Calculated properties

[DFT (r2SCAN)] (110)-oriented Sc2CoIn surface (space group P4/mmm), 8.9-Å-thick slab: calculated Eg = 0.00 eV
[hybrid DFT (HSE06)] CdIn2GeAs4 (space group I-42m): calculated Eg = 0.40 eV